{"compound": "Ti2LiS4", "space_group": "Fd-3m", "method": "PBE", "ΔE_f [eV atom⁻¹]": -1.38}
{"compound": "GdRh3", "space_group": "R-3m", "method": "r²SCAN", "ΔE_f [eV atom⁻¹]": -0.56}
{"compound": "Hg2PbF4", "space_group": "P4/nmm", "method": "r²SCAN", "ΔE_f [eV atom⁻¹]": -1.83}
{"compound": "RuFeY2O7", "space_group": "Imma", "method": "r²SCAN+U", "ΔE_f [eV atom⁻¹]": -2.62}
{"compound": "CuK2P", "space_group": "Cmcm", "method": "HSEsol", "ΔE_f [eV atom⁻¹]": -0.39}
{"compound": "Lu3CsO5", "space_group": "Pnma", "method": "r²SCANh", "ΔE_f [eV atom⁻¹]": -3.41}
{"compound": "spinel Fe2CoO4", "experiment": "formation enthalpy = -1088.7 kJ/mol (cubic, 298 K)", "method": "PBE", "ΔE_f [eV atom⁻¹]": -1.11}
{"compound": "CoSr2O4", "space_group": "I4/mmm", "method": "r²SCAN", "ΔE_f [eV atom⁻¹]": -2.29}
{"compound": "CaCo2", "space_group": "Fd-3m", "method": "PBE", "ΔE_f [eV atom⁻¹]": 0.11}
{"compound": "Ru2Ni2Hf3Si4", "space_group": "Imm2", "method": "r²SCAN", "ΔE_f [eV atom⁻¹]": -0.84}
{"compound": "Mn3Cu3BAs2", "space_group": "P-62m", "method": "r²SCAN", "ΔE_f [eV atom⁻¹]": -0.12}
{"compound": "alpha-ThCl4", "experiment": "formation enthalpy = -1186.8 kJ/mol (tetragonal, 298 K)", "method": "r²SCAN", "ΔE_f [eV atom⁻¹]": -2.52}
{"compound": "Ta3Ni4Ru2Ga3", "space_group": "I4/mmm", "method": "r²SCAN", "ΔE_f [eV atom⁻¹]": -0.43}
{"compound": "Cr4Na3O12", "space_group": "R3", "method": "r²SCAN+U", "ΔE_f [eV atom⁻¹]": -1.91}
{"compound": "Ca3Bi2I6", "space_group": "R-3m", "method": "r²SCAN+rVV10", "ΔE_f [eV atom⁻¹]": -1.49}
{"compound": "Ni4MnCaAs4", "space_group": "I-4m2", "method": "r²SCAN+rVV10", "ΔE_f [eV atom⁻¹]": -0.44}